Calculated properties

crystal, symmetry, functional, computed energy gap [eV]
YBiO4, I41/amd, hybrid DFT (HSE06), 0.07